First-principles data

## Ru(0001), with a full layer of H in fcc hollows, surface Ru atom (bonded to 2 H and 9 Ru, and to 2 C of the adsorbate; 0.2 Å above the adsorbate-free surface's top heavy atom) beside intact adsorbed C2H2, coverage 0.99 per nm²
r2SCAN ΔSCF on r2SCAN+rVV10 geometries results
remark: at best metastable, as a reacted form is lower; a bond of the surface opens
Ru 3d5/2 core-level binding energy relative to E$_{F}$ (calibrated against one experimental peak): 279.99 eV
Ru 3d5/2 binding energy shift relative to the substrate peak: -0.01 eV
initial-state component of the Ru 3d5/2 binding energy shift with respect to the substrate line: -0.04 eV
ΔBE_final(Ru 3d5/2) vs. substrate peak: 0.03 eV

## Al7 B1 N8 [Cm], Ca dopant on an Al site (CaAl), an ordered alloy, on the 4b site with 4 N neighbours at a mean 1.90 Å
r2SCAN with HSE06 band edges + a polaron self-interaction correction results
remark: a lower state may be missing; this method missed its lab check on levels
zero-phonon energy for electron capture at a centre of charge 0: 3.60 eV
reorganisation energy λ for electron capture by a centre of charge 0: 0.79 eV
⟨ħω⟩ (e⁻ capture, initial q = 0): 85 meV
Huang–Rhys factor (lower bound) for electron capture in the 0 charge state: 9.4
configuration-coordinate crossing-point barrier for electron capture by the 0 charge state: 2.50 eV
emission linewidth at 300 K for electron capture by the 0 charge state: 0.63 eV

## cubic Dy2O3, Cu substitutional on Dy, site 8a, first coordination shell 6 × O, average site–O distance 2.28 Å
r2SCAN meta-GGA results
remark: the spin is unsure
unpaired electron count excluding 4f shells at charge +2: 0.0
unpaired electron count excluding 4f shells at charge +1: 1
unpaired electron count excluding 4f shells at charge 0: 2
unpaired electron count excluding 4f shells at charge -1: 1
unpaired electron count excluding 4f shells at charge -2: 0.0

## reaction WOCl4(g) + 2/3 CH3CH2OH(g) → W(s) + 1/3 CO2(g) + CO(g) + 4 HCl(g)
optB88-vdW//rev-vdW-DF2 results
remark: this method missed its lab check, putting depositions too far uphill
reaction energy (electronic): 3.87 eV
Δ$_{r}$G at 200 °C, p$_{i}$ = 1 bar for every gas: 1.04 eV
Δ$_{r}$G at 300 °C, p$_{i}$ = 1 bar for every gas: 0.55 eV
Δ$_{r}$G at 400 °C, p$_{i}$ = 1 bar for every gas: 0.05 eV

## GaF$_{3}$(01$\bar{1}$2) slab at its fivefold-coordinated site, ligand transfer F* + SiCl3(CH3) → Cl* + SiFCl2(CH3), which hands Cl to a top Ga atom (originally bonded to 5 F), 2.01 nm² cell
r2SCAN+rVV10 results
remark: the ligand ends on another atom
ZPVE correction to ΔE$_{rxn}$ (separated products relative to separated reactants): 0.01 eV

## hydroxylated m-HfO$_{2}$(001) slab carrying 7.6 bridging OH groups per square nanometre, reaction O-H* + (O)2Zr(NMe2)2* → (O)3Zr(NMe2)* + HNMe2 (later ligand exchange; following O-H* + Zr(NMe2)4 → O-Zr(NMe2)3* + HNMe2 and then O-H* + O-Zr(NMe2)3* → (O)2Zr(NMe2)2* + HNMe2; the grafted Zr is bonded to three O of the surface), 1.06 nm² cell
HSE06-D3(BJ)//r2SCAN+rVV10 results
remark: not checked against measurements; may be largely strain
ΔE$_{rxn}$ (to separated products): 0.78 eV
energy of reaction to the adsorbed products, without desorption: -0.40 eV
energy required to desorb the gaseous product: 1.18 eV

## CoSi$_{2}$(111) without adsorbates, its outer trilayer consisting of one Co plane between two Si planes, Cl atom (bonded to Mo) of intact adsorbed MoCl5, coverage 0.91 per nm²
PBEsol ΔSCF on r2SCAN+rVV10 geometries results
remark: not checked against measurements; at best metastable, as a reacted form is lower; a charge-transfer final state, so the main line may lie higher
BE(Cl 2p3/2) + Φ(adsorbate-free surface) − BE(Cl 2p3/2, Cl bonded to H in HCl gas): -4.83 eV

## Ru2Al3 [I4/mmm], P trapped at a vacancy of Ru
r2SCAN meta-GGA results
remark: not checked against measurements
log10 of the vacancy-to-host-atom ratio at which half of the phosphorus is trapped at 100 °C: -60.3
log10 of the vacancy-to-host-atom ratio at which half of the phosphorus is trapped at 400 °C: -33.7
log10 of the vacancy-to-host-atom ratio at which half of the phosphorus is trapped at 800 °C: -21.5